When Ca2GaGeN (space group P21/m) is calculated with r²SCAN, the cell volume per atom is 20.1 Å3/atom.

We ran B3LYP on CaLu$_7$Bi$_8$O$_{32}$ (space group P1, #1) and found that its cell volume per atom is 13.1 Å3/atom.